Relaxed structures from a DFT study of the aqueous oxidation of the Ge-Si bond of GeHF2-SiH3 (a cluster model of SiGe) by H2O2; 3 further explicit waters, multistep oxidation

They can include metastable forms and fragments. Learned potentials proposed many of the starting structures.

An intermediate (2 F, 1 Ge, 12 H, 5 O and 1 Si atoms, singlet), relaxed in B3LYP-D4 in a continuum of water:
21
pbc="F F F"
F 0.062 -1.822 -1.108
Ge 1.102 -1.313 -2.664
F 2.49 -0.591 -1.484
Si 0.823 2.406 -0.36
O 0.647 -0.514 1.919
O 0.82 -1.861 1.454
O 1.557 0.953 0.17
O -1.888 -0.179 2.015
O -2.296 -0.559 -0.621
H 0.377 0.136 -2.689
H 0.959 3.352 0.764
H -0.595 2.14 -0.671
H 1.596 2.816 -1.546
H 1.143 0.338 0.969
H 0.562 -1.819 0.495
H -0.373 -0.396 2.007
H 1.995 0.315 -0.521
H -2.343 -0.863 2.53
H -3.02 -1.158 -0.86
H -2.143 -0.341 1.066
H -1.475 -1.04 -0.864
